DFT results

formula, system, theory, remark, site-averaged absolute value of C_Q for ⁷¹Ga (all Ga sites) [MHz], mean gallium-71 quadrupolar coupling magnitude C_Q for the 21 atoms with 4 oxygen nearest neighbours [MHz], mean gallium-71 quadrupolar coupling magnitude C_Q for the 3 atoms with 5 oxygen nearest neighbours [MHz]
amorphous InGaZnO4 of low density (5.53 g/cm³), "24 Ga atoms, defect-free, quenched sample 5", HSE06 on r2SCAN geometries, such values missed their lab check; a learned potential made the glass, 18.0, 18.2, 16.7